Calculated properties

- cubic thallium dodecahydro-closo-dodecaborate (#202), at 300 K: r2SCAN median free path (heat carriers) 12 nm, median speed (heat carriers) 1.3 km/s, median lifetime (heat carriers) 10 ps